DFT-r2SCAN predicts that monoclinic La₆Ag₃Zn (P2₁/m) has an average Bader charge of La of 1.00 e, an average Bader charge of Ag of -1.46 e and an average Bader charge of Zn of -1.59 e.